Simulation summary

[MN15-L] BaSrMg2Si2 [P4mm]: average DOS within approximately ±0.4 eV of the Fermi level = 0.137 states/eV per atom
[DFT-PBEsol] FeRuPt [I4mm] (remark: not the ground state): crystallographic density Dx = 14.95 g/cm3, mean nearest-neighbour distance = 2.544 Å, lattice parameter a = 2.665 Å, cell parameter along the c axis = 11.02 Å, average distance from Ru to its 12 nearest neighbors = 2.640 Å
[DFT-PBEsol] CaBiSbO4 [C2/m], (2+2) SL: crystallographic density Dx = 6.262 g/cm3, mean nearest-neighbour distance = 2.146 Å, lattice parameter a = 11.08 Å, b-axis lattice constant = 3.498 Å, cell parameter along the c axis = 12.98 Å, β angle of the conventional unit cell = 113.5 °
[r²SCAN+rVV10] SnAt2, nanosheet, two monolayers stacked with a 180° twist, astatine above astatine: calculated bandgap = 1.60 eV
[optB88-vdW] CrFeIr2 [Pmm2], (1+1) SL (remark: doubtful: it includes the strain energy of another functional's geometry): E_f = -0.17 eV atom⁻¹
[DFT-PBEsol] Ti4Cu3Ni3 [Cmmm], (1+1) SL: crystallographic density Dx = 7.182 g/cm3, mean nearest-neighbour distance = 2.515 Å, lattice parameter a = 4.364 Å, b-axis lattice constant = 13.59 Å, cell parameter along the c axis = 4.352 Å, average distance from Cu to its 14 nearest neighbors = 2.736 Å
[MS0] YIrAs [I41md]: average DOS within approximately ±0.4 eV of the Fermi level = 0.519 states/eV per atom
[DFT-HSE06] CsRbMgCdSb2 [Pmm2], (1+1) SL: bulk modulus K = 18 GPa
[vdW-DF-cx] Hf2Ru [P4/mmm]: average DOS within approximately ±0.4 eV of the Fermi level = 0.744 states/eV per atom
[DFT-r2SCAN] U2CuAuSn2 [P-3m1], 2 + 2 superlattice: average DOS within approximately ±0.4 eV of the Fermi level = 0.887 states/eV per atom, degree of spin polarisation around EF = 38.97 %, largest single-site spin moment (m_max) = 2.680 μ_B
[DFT-PBEsol] TiRhCu4 [F-43m] (remark: doubtful: the average over energy may be far from the value at the Fermi level itself, and can even change the other way): average DOS within approximately ±0.4 eV of the Fermi level = 0.633 states/eV per atom
[r²SCAN+rVV10] TiNiPt2Al2 [Amm2] (remark: doubtful: it includes the strain energy of another functional's geometry): E_f = -0.79 eV atom⁻¹
[DFT-PBEsol] BaSrLa2N2O2 [R3m], (1+1) SL: electron band mass = 0.67 m_e
[DFT-r2SCAN] CsRbZn2P2 [P-3m1]: lattice parameter a = 4.088 Å, cell parameter along the c axis = 11.28 Å, crystallographic density Dx = 4.182 g/cm3, mean nearest-neighbour distance = 2.799 Å, average distance from P to its 3 nearest neighbors = 2.360 Å
[DFT-r2SCAN] Cu3Ni3Li2 [R-3m], 1 + 1 superlattice: average DOS within approximately ±0.4 eV of the Fermi level = 0.740 states/eV per atom
[DFT-PBEsol] Li2RuIrNi2Ga2 [P-4m2], (1+1) SL: volume per atom = 12.0 Å³ per atom
[PET-OMat-S (machine-learned potential)] Rb2K2AgAuP2 [C2], 1 + 1 superlattice: volume per atom = 30.9 Å³ per atom
[DFT-PBEsol] TiPtIn [P63/mmc]: volume per atom = 17.0 Å³ per atom
[DFT-PBEsol] Sc6HfZr [P-1], (2+2) SL: E_f = 0.00 eV atom⁻¹
[DFT-r2SCAN] SrCaMgH6 [P-3m1], 2 + 2 superlattice: electron band mass = 0.49 m_e
[DFT-HSE06] Sc3InSe6 [R3]: volume per atom = 24.6 Å³ per atom
[SCAN] NiPtZn6 [P4/mmm], (1+1) SL (remark: doubtful: it includes the strain energy of another functional's geometry): E_f = -0.30 eV atom⁻¹
[PET-OMAD-S (machine-learned potential)] WPd4 [I4/m]: bulk modulus K = 234 GPa
[DFT-r2SCAN] TiZnGa [P63/mmc]: lattice parameter a = 4.203 Å, cell parameter along the c axis = 5.905 Å, crystallographic density Dx = 6.726 g/cm3, mean nearest-neighbour distance = 2.565 Å, average distance from Zn to its 3 nearest neighbors = 2.427 Å